Q: What does r2SCAN give for WN in Cm?
A: The ω_p is 2.35 eV, the rms band velocity at the Fermi level is 4.70 ×10⁵ m/s, the resistivity–mean free path product (ρλ) is 43.2 ×10⁻¹⁶ Ω m², the lowest Drude plasma frequency is 1.73 eV, the ω_p,max is 3.05 eV and the resistivity scaling figure of merit ρλ for the best axis is 25.6 ×10⁻¹⁶ Ω m².

Task: estimate the r2SCAN result for Mn5S8 in C2/m.
Answer: ω_p 2.08 eV, rms band velocity at the Fermi level 2.89 ×10⁵ m/s, resistivity–mean free path product (ρλ) 34.7 ×10⁻¹⁶ Ω m², lowest Drude plasma frequency 1.64 eV, ω_p,max 2.48 eV and resistivity scaling figure of merit ρλ for the best axis 26.3 ×10⁻¹⁶ Ω m²

Q: What does r2SCAN give for Ni3Y2Ge in #194?
A: The ω_p is 2.93 eV, the rms band velocity at the Fermi level is 3.18 ×10⁵ m/s, the resistivity–mean free path product (ρλ) is 20.4 ×10⁻¹⁶ Ω m², the lowest Drude plasma frequency is 2.32 eV, the ω_p,max is 3.88 eV and the resistivity scaling figure of merit ρλ for the best axis is 14.0 ×10⁻¹⁶ Ω m².

Task: estimate the r2SCAN result for Pd3ScY6 in #36.
Answer: ω_p 1.16 eV, rms band velocity at the Fermi level 1.25 ×10⁵ m/s, resistivity–mean free path product (ρλ) 50.5 ×10⁻¹⁶ Ω m², lowest Drude plasma frequency 0.78 eV, ω_p,max 1.51 eV and resistivity scaling figure of merit ρλ for the best axis 32.2 ×10⁻¹⁶ Ω m²

Task: estimate the r2SCAN result for Ti4NbZn3 in Pmmm.
Answer: ω_p 3.01 eV, rms band velocity at the Fermi level 2.79 ×10⁵ m/s, resistivity–mean free path product (ρλ) 16.7 ×10⁻¹⁶ Ω m², lowest Drude plasma frequency 2.15 eV, ω_p,max 3.65 eV and resistivity scaling figure of merit ρλ for the best axis 12.4 ×10⁻¹⁶ Ω m²

Q: What does r2SCAN give for PtNi3V2 in #25?
A: The ω_p is 3.56 eV, the rms band velocity at the Fermi level is 2.78 ×10⁵ m/s, the resistivity–mean free path product (ρλ) is 11.7 ×10⁻¹⁶ Ω m², the lowest Drude plasma frequency is 1.70 eV, the ω_p,max is 4.54 eV and the resistivity scaling figure of merit ρλ for the best axis is 6.89 ×10⁻¹⁶ Ω m².

Q: What does r2SCAN give for Mn2GaN in P63/mmc?
A: The ω_p is 2.93 eV, the rms band velocity at the Fermi level is 3.16 ×10⁵ m/s, the resistivity–mean free path product (ρλ) is 20.0 ×10⁻¹⁶ Ω m², the lowest Drude plasma frequency is 2.43 eV, the ω_p,max is 3.14 eV and the resistivity scaling figure of merit ρλ for the best axis is 17.8 ×10⁻¹⁶ Ω m².

Task: estimate the r2SCAN result for Al8Zn3Y3 in #71.
Answer: ω_p 3.67 eV, rms band velocity at the Fermi level 5.53 ×10⁵ m/s, resistivity–mean free path product (ρλ) 22.0 ×10⁻¹⁶ Ω m², lowest Drude plasma frequency 2.99 eV, ω_p,max 4.11 eV and resistivity scaling figure of merit ρλ for the best axis 18.5 ×10⁻¹⁶ Ω m²

Q: What does r2SCAN give for Au8Cu2Ge in #71?
A: The ω_p is 5.76 eV, the rms band velocity at the Fermi level is 8.20 ×10⁵ m/s, the resistivity–mean free path product (ρλ) is 12.6 ×10⁻¹⁶ Ω m², the lowest Drude plasma frequency is 4.99 eV, the ω_p,max is 6.48 eV and the resistivity scaling figure of merit ρλ for the best axis is 9.90 ×10⁻¹⁶ Ω m².

Q: What does r2SCAN give for La2MgAu3Sn4 in P-4m2?
A: The ω_p is 3.71 eV, the rms band velocity at the Fermi level is 6.58 ×10⁵ m/s, the resistivity–mean free path product (ρλ) is 26.0 ×10⁻¹⁶ Ω m², the lowest Drude plasma frequency is 1.73 eV, the ω_p,max is 4.38 eV and the resistivity scaling figure of merit ρλ for the best axis is 19.1 ×10⁻¹⁶ Ω m².

Task: estimate the r2SCAN result for SnInPt2 in #59.
Answer: ω_p 7.01 eV, rms band velocity at the Fermi level 10.6 ×10⁵ m/s, resistivity–mean free path product (ρλ) 10.9 ×10⁻¹⁶ Ω m², lowest Drude plasma frequency 5.54 eV, ω_p,max 7.84 eV and resistivity scaling figure of merit ρλ for the best axis 8.58 ×10⁻¹⁶ Ω m²

Q: What does r2SCAN give for Ga8Co4Ca in #139?
A: The ω_p is 2.73 eV, the rms band velocity at the Fermi level is 3.42 ×10⁵ m/s, the resistivity–mean free path product (ρλ) is 24.1 ×10⁻¹⁶ Ω m², the lowest Drude plasma frequency is 2.51 eV, the ω_p,max is 2.83 eV and the resistivity scaling figure of merit ρλ for the best axis is 23.4 ×10⁻¹⁶ Ω m².

Q: What does r2SCAN give for SnPd6Sr2As in #166?
A: The ω_p is 3.20 eV, the rms band velocity at the Fermi level is 4.62 ×10⁵ m/s, the resistivity–mean free path product (ρλ) is 24.3 ×10⁻¹⁶ Ω m², the lowest Drude plasma frequency is 2.47 eV, the ω_p,max is 3.51 eV and the resistivity scaling figure of merit ρλ for the best axis is 21.1 ×10⁻¹⁶ Ω m².

Q: What does r2SCAN give for Ga2CuHf2 in #12?
A: The ω_p is 3.52 eV, the rms band velocity at the Fermi level is 4.91 ×10⁵ m/s, the resistivity–mean free path product (ρλ) is 20.0 ×10⁻¹⁶ Ω m², the lowest Drude plasma frequency is 3.15 eV, the ω_p,max is 3.99 eV and the resistivity scaling figure of merit ρλ for the best axis is 15.4 ×10⁻¹⁶ Ω m².

Q: What does r2SCAN give for In4AuPd5 in #123?
A: The ω_p is 6.66 eV, the rms band velocity at the Fermi level is 9.47 ×10⁵ m/s, the resistivity–mean free path product (ρλ) is 10.8 ×10⁻¹⁶ Ω m², the lowest Drude plasma frequency is 5.61 eV, the ω_p,max is 7.12 eV and the resistivity scaling figure of merit ρλ for the best axis is 9.58 ×10⁻¹⁶ Ω m².

Q: What does r2SCAN give for ZnFe4Nb in #216?
A: The ω_p is 2.95 eV, the rms band velocity at the Fermi level is 3.32 ×10⁵ m/s, the resistivity–mean free path product (ρλ) is 21.3 ×10⁻¹⁶ Ω m² and the current spin polarisation P is 44 %.